Simulation summary

Calculations on In₅AlP₆ (P4̄m2, tetragonal) with GFN1-xTB (tight binding) (remark: without LO-TO splitting) yield a highest Γ-point phonon frequency of 366 cm-1.

With r2SCAN, we obtain for MgZr₃N (Pmmm, orthorhombic) (biaxially strained by -3.6% in the (100) plane) a cell volume per atom of 18.1 Å³ per atom.